Simulation summary

Calculations on As2S2Se [R3m] (-1% biaxial strain in the (0001) plane) with LAK yield an electron effective mass m* of 0.20 m_0.

Calculations on GaNF [C2/m] with r2SCAN+rVV10 yield a computed bandgap energy of 2.88 eV.

Calculations on Ge4Si5C3 [P3m1] (+0.8% biaxial strain in the (0001) plane) with MACE-MPA-0 (machine-learned potential) yield a strain energy per atom of 0.860 meV per atom and a ⟨σ_∥⟩ (tension positive) of 1.089 GPa.

Calculations on Cu4AgAl5 [P4/mmm] with DFT-LDA yield a density of states within about 0.2 eV of the Fermi energy of 0.321 states/eV per atom.

Calculations on Mg2NiO4 [Imma] with HSE yield a computed bandgap energy of 1.97 eV.

With vdW-DF-cx, we obtain for SbGaO3 [Pnma] a computed lowest direct band-gap energy E_dir of 2.099 eV.

Calculations on MnFe [P4/nmm] with GGA-PBEsol (remark: doubtful) yield a magnetization M of 1.49 Bohr magnetons per atom.

With GGA-PBEsol, we obtain for TiCoPtAl [Pmma] (+0.75% uniaxial strain along [010]) an average volume per atom of 13.6 Å3/atom.

With r²SCAN, we obtain for LaCo3CuC [P6/mmm] a computed bandgap energy of 0.00 eV.

With r2SCAN-L, we obtain for Nb2WS4Te2 [P3m1] (remark: doubtful: it includes the strain energy of another functional's geometry) a ΔE_f of -0.80 eV per atom.

Calculations on InGa4Al2As7 [R3m] (on the lattice of InGa4Al2P7) with r²SCAN yield a harmonic mean of the directional hole effective masses of 0.287 m_0.

With PET-OMat-S (machine-learned potential), we obtain for MnPtCo3Ni3 [Amm2] a wavenumber of the lowest-lying optical phonon at the Brillouin zone centre (negative if imaginary) of 108.8 1/cm.

With r²SCAN, we obtain for chalcopyrite AgGaS2 [I-42d] (+1.6% biaxial strain in the (110) plane) (remark: doubtful: two programs disagree under PBEsol) a strain energy per atom of 3.497 meV per atom.

With r2SCAN+D4+SOC, we obtain for Cu2CdSiS2Se2 [C2] an average volume per atom of 20.4 Å3/atom.

Calculations on molybdenum digermanide [P6222] (-0.75% biaxial strain in the (0001) plane) with r2SCAN0 yield a computed lowest direct band-gap energy E_dir of 1.608 eV, a strain energy per atom of 1.950 meV per atom and a ⟨σ_∥⟩ (tension positive) of -2.898 GPa.

With rSCAN, we obtain for potassium lithium tungstate [I-4] a computed bandgap energy of 5.46 eV.